* Al2AsP (space group P-4m2): DFT (r2SCAN) E_f -0.68 eV per atom
* RbVF3 (space group P63/mmc): DFT (r2SCAN) E_f -3.02 eV per atom
* ScMoSbO6 (space group P2_1): r2SCAN+rVV10 E_f -2.46 eV per atom
* GdV (space group C2/m): DFT (r2SCAN) E_f 0.07 eV per atom